DFT results

Compound	Space group	lab value	Method	Electrical resistivity at 300 K [micro-ohm cm]
hexagonal niobium diboride	-	resistivity 32 μΩ cm (hexagonal)	GGA-PBEsol	8.6
AlLi2Mg	F-43m	-	r2SCAN meta-GGA	7.8
B5BeNbZr2	P3m1	-	r2SCAN meta-GGA	8.9
B2CoIrLa2	P21	-	r2SCAN meta-GGA	101.3
GaMg3N	Pm-3m	-	GGA-PBEsol	14.7
GaSn9	I-4	-	r2SCAN meta-GGA	29.5